Crystal & Space group & System & Theory & Remark & Result \\
\hline
Pd2Si & P31m, no. 157 & Ni_Pd (4-fold site), 1 in 18 & HSEsol & - & density of states within about 0.4 eV of the Fermi level 0.172 states/eV per atom \\
Pt8Sb & I4/mmm, no. 139 & neutral V_Pt (next to 10 Pt and 2 Sb), 27-atom cell & HSE06 hybrid DFT & - & density of states within about 0.4 eV of the Fermi level 0.672 states/eV per atom \\
Ba2Mg6Ga3 & P31m & Pb substituting for Ga, 1 in 9 & SCAN & - & density of states within about 0.4 eV of the Fermi level 0.611 states/eV per atom \\
Ga2NAs & Pmc21, no. 26 & - & OFR2 & - & density of states within about 0.4 eV of the Fermi level 0.047 states/eV per atom \\
Al2Pd3Y & P63/mmc, no. 194 & Co_Pd (4-fold site), 1 in 24 & HSE12 & - & density of states within about 0.4 eV of the Fermi level 0.300 states/eV per atom \\
OsAcCaO6 & P312, no. 149 & - & DFT (PBEsol) & - & density of states within about 0.4 eV of the Fermi level 0.539 states/eV per atom; spin polarisation near the Fermi level 35.39 %; largest spin moment on one atom 0.443 μB \\
Cu3Au13 & Amm2, no. 38 & neutral V_Au (site 2 of 7), 32-atom cell & r2SCAN meta-GGA & - & density of states within about 0.4 eV of the Fermi level 0.259 states/eV per atom \\
EuBi2O4Cl & P4/mmm & - & mBEEF & - & density of states within about 0.4 eV of the Fermi level 0.213 states/eV per atom; spin polarisation near the Fermi level 98.92 %; largest spin moment on one atom 6.088 μB \\
Sn2La9Mg & P4/mmm, no. 123 & - & r2SCAN+SOC & doubtful: the average over energy may be far from the value at the Fermi level itself, and can even change the other way & density of states within about 0.4 eV of the Fermi level 1.227 states/eV per atom \\
InNi3 & P63/mmc, no. 194 & As_Ni, 1 in 18 & r2SCAN meta-GGA & - & density of states within about 0.4 eV of the Fermi level 0.895 states/eV per atom; largest spin moment on one atom 0.000 μB \\
Ti3ZrHf2N6 & P3m1, no. 156 & substitutional vanadium impurity at the hafnium site (site 2 of 2), 1 in 8 & optPBE-vdW & doubtful: the average over energy may be far from the value at the Fermi level itself, and can even change the other way & density of states within about 0.4 eV of the Fermi level 0.360 states/eV per atom \\
WNbTe4 & P-3m1, no. 164 & Ta_W, 1 in 6 & r2SCAN-L & - & density of states within about 0.4 eV of the Fermi level 0.575 states/eV per atom \\
MoW2SnS8 & Pmm2, no. 25 & In_W (site 1 of 2), 1 in 4 & DFT-LDA & - & density of states within about 0.4 eV of the Fermi level 0.464 states/eV per atom \\
Al5Cu2NiRu6 & P4mm, no. 99 & Fe_Ru (site 3 of 6), 16.7% Fe & HSE12s & doubtful: the cell isn't fully relaxed & density of states within about 0.4 eV of the Fermi level 0.335 states/eV per atom; spin polarisation near the Fermi level 1.42 %; net spin moment of the cell 2.805 μB; largest spin moment on one atom 3.427 μB \\
NbHf5N6 & R32, no. 155 & - & WC & - & density of states within about 0.4 eV of the Fermi level 0.289 states/eV per atom \\
PdRuYSi2 & I-4m2, no. 119 & - & HSE06 hybrid DFT & - & density of states within about 0.4 eV of the Fermi level 0.307 states/eV per atom \\
Nb3Si2 & P4/mbm & Ag substituting for Si, 1 in 12 & HSE06 hybrid DFT & - & density of states within about 0.4 eV of the Fermi level 0.396 states/eV per atom \\
Ti2HfSi2 & P4/mbm, no. 127 & - & HSE06 hybrid DFT & - & density of states within about 0.4 eV of the Fermi level 0.527 states/eV per atom \\
AgPdLa2Ge2 & P-6m2, no. 187 & Au_Ag, 25% Au & HSE06 hybrid DFT & doubtful & density of states within about 0.4 eV of the Fermi level 0.404 states/eV per atom \\
hexagonal WC & - & Si_C, 12.5% Si & r2SCAN meta-GGA & - & density of states within about 0.4 eV of the Fermi level 0.183 states/eV per atom \\
Ag6TeO8 & R-3 & neutral Ag interstitial, 30-atom cell & HSE06 hybrid DFT & - & density of states within about 0.4 eV of the Fermi level 0.195 states/eV per atom \\
Al3EuB4O12 & R32, no. 155 & N_O (site 2 of 3), 1 in 24 & r2SCAN meta-GGA & - & density of states within about 0.4 eV of the Fermi level 0.191 states/eV per atom; spin polarisation near the Fermi level 45.99 %; net spin moment of the cell 11 μB; largest spin moment on one atom 6.050 μB \\
6R-TaS2 & R3m, no. 160 & I_S (site 1 of 4), 6.25% I & r2SCAN+rVV10 & doubtful: the cells may differ in a second way, such as a distortion that only some of them made, so their differences needn't come from the stated change & density of states within about 0.4 eV of the Fermi level 0.528 states/eV per atom \\
Pd8NbTi2 & C2/m, no. 12 & - & HSE06 hybrid DFT & - & density of states within about 0.4 eV of the Fermi level 0.395 states/eV per atom \\
D011 Al3Ni & - & Mn_Ni, 1 in 8 & HSE06 hybrid DFT & - & density of states within about 0.4 eV of the Fermi level 0.257 states/eV per atom \\
YIrZn & Cmcm & Pt substituting for Ir, 1 in 12 & DFT (PBEsol) & - & density of states within about 0.4 eV of the Fermi level 0.486 states/eV per atom \\
W5Nb2Ta & I4/mmm, no. 139 & neutral V_W (next to 4 Nb, 2 Ta and 2 W), 32-atom cell & r2SCAN meta-GGA & - & density of states within about 0.4 eV of the Fermi level 0.616 states/eV per atom \\
VIr2Zn & P4/mmm & - & DFT (PBEsol) & - & density of states within about 0.4 eV of the Fermi level 0.740 states/eV per atom \\
SrHfPt & P4/nmm & Zr substituting for Hf, 1 in 8 & r2SCAN meta-GGA & - & density of states within about 0.4 eV of the Fermi level 0.868 states/eV per atom \\
Sn2La6NO & Fm-3m, no. 225 & Bi_Sn, 1 in 8 & r2SCAN+SOC & - & density of states within about 0.4 eV of the Fermi level 0.786 states/eV per atom \\
Ru2Si & Pnma & Ni substituting for Si, 1 in 8 & HSE06 hybrid DFT & - & density of states within about 0.4 eV of the Fermi level 0.549 states/eV per atom \\
Si4C3Ge & Pm, no. 6 & - & DFT (PBEsol) & - & density of states within about 0.4 eV of the Fermi level 0.135 states/eV per atom \\